crystal; symmetry; theory; result; experiment
C22H12S4; #15; r2SCAN+rVV10; E_form 0.1 eV per atom; -
Na2BaThTe4; P2/m; r2SCAN+rVV10; "energy above the hull (EAH) 45 meV/atom; E_coh 4.11 eV per atom; ρ 5.40 g/cm³; formation energy per atom including spin-orbit coupling -1.494 eV per atom"; -
Ag3BiSe3; #161; r2SCAN+rVV10; normalized first moment of the occupied Se 4p projected density of states about the VBM -3.37 eV; -
TlLaSiSe4; #4; r2SCAN+rVV10; "electron effective mass along the b axis 0.73 m₀; electron m* at 6° relative to [10−1] 0.81 m₀; electron m* at 10° relative to [101] 1.0 m₀"; -
Mo4FeB3; #140; DFT-r2SCAN; DOS at the Fermi level 0.47 per eV per atom; -
C20H26CoF8N4O10; #2; r2SCAN+rVV10; Co local moment 2.60 μB; -
Ca2Nb2O7; Fd-3m; DFT-r2SCAN; "modulus of rigidity (G) 101 GPa; Young's modulus of elasticity 248 GPa; Poisson ratio (ν) 0.23; ρ 4.42 g/cm³; B 155 GPa; universal anisotropy 0.05"; Ca2Nb2O7 (phase not stated): density = 4.496 g/cm³ (from XRD lattice parameters)
Y8As4P3S; R-3m; DFT-r2SCAN; "main component Vzz of the EFG tensor at P 0.52 ×10²¹ V/m²; asymmetry parameter η of the P EFG tensor 0.61; main component Vzz of the EFG tensor at S -0.39 ×10²¹ V/m²; asymmetry parameter η of the S EFG tensor 0.00; unsigned quadrupole coupling constant (QCC) of S 0.652 MHz; highest S NQR frequency 0.326 MHz"; -
BaPtO3; P63cm; DFT-HSE06; calculated energy gap 3.7 eV; -
Mg2Pd5GaSi2; P4/mbm; DFT-r2SCAN; "Im ε_inter at ħω = 0.5 eV 100; Im ε_inter at ħω = 0.75 eV 60; Im ε_inter at ħω = 1 eV 37; Im ε_inter at ħω = 1.25 eV 26; Im ε_inter at ħω = 1.5 eV 16; Im ε_inter at ħω = 2 eV 14"; -
LaMg3Pd; #11; DFT-r2SCAN; E_form -0.4 eV per atom; -
PbCd2O4; #55; DFT-r2SCAN; "energy above the hull (EAH) 0.0 meV/atom; E_coh 3.51 eV per atom; ρ 8.78 g/cm³; formation energy per atom including spin-orbit coupling -1.138 eV per atom"; -